DFT results

MACE-MPA-0+D3(BJ) (machine-learned potential) run on AlGaN2 (Pm), neutral Ga_Al (site 2 of 4), 32-atom cell, from the pure elements finished: defect formation enthalpy ΔH_f = 1.85 eV
GFN1-xTB (tight binding) run on In4SbP3 (P-43m) finished: volume = 28.2 Å^3/atom
DFT-LDA run on GeSc2Te4, In_Ge in a sheet, 1 in 4 finished: vacuum work function = 5.57 eV
DFT (PBEsol) run on SnGa4Ba (P3m1) finished: volume = 23.5 Å^3/atom
r2SCAN meta-GGA run on Hf5CN4 (I4/m), (110) facet, 15.3 Å film finished: electronic DOS in a window of about ±0.2 eV centered on the Fermi energy = 0.309 states/eV per atom
HSE06@PBE run on corundum (Al2O3), (10-11) facet, 9.9 Å film finished: ionization energy = 8.50 eV
DFT (PBEsol) run on AlNb4C3 MAX phase finished: electronic DOS in a window of about ±0.4 eV centered on the Fermi energy = 0.293 states/eV per atom
PET-OMAD-S (machine-learned potential) run on cubic PbCsBr3 (Pm-3m) finished: E_form = -1.39 eV per atom